Calculated properties

## vacuum-separated Hf0.5Zr0.5O2 (001) slab containing 6 cation planes and constructed from the non-centrosymmetric orthorhombic structure (space group Pca2_1), polar along c, alternating Hf/Zr cation planes, 26 Å² surface cell with 1 NH3 added per face, faces named after the polarization direction as cut
one-shot HSE06 on r2SCAN+rVV10 orbitals and geometries results
remark: not checked against measurements; the film left that phase as it relaxed, and what it became depends on the search; rough, as the bare film leaves this phase
[E(slab + n NH3) − E(bare slab) − n E(NH3)]/n: -0.809 eV

## a free-standing (011) film of 8 cation layers cut from polar orthorhombic (Pca21) HfO2, polar axis c, with 3 H2O taken up on each face per 37 Å² cell
one-shot HSE06 on r2SCAN+rVV10 orbitals and geometries results
remark: the same calculation in r2SCAN+rVV10 missed its lab check; includes the effect of the field from its faces' net charge; the bare film is only metastable
[E(slab + n H2O) − E(bare slab) − n E(H2O)]/n: -1.269 eV

## vacuum-separated ZrO2 (001) slab containing 6 cation planes and constructed from the non-centrosymmetric orthorhombic structure (space group Pca2_1), polarization along the c axis, (1×2) surface cell, 1 O²⁻ added to the positive side and 1 removed from the negative side per 53 Å²
PBEsol on r2SCAN+rVV10 geometries results
remark: not checked against measurements; it may have no barrier to the lower form; rough, as the bare film leaves this phase; only metastable
energy change relative to the bare film per pair of surface charges added (negative = favorable): 2.458 eV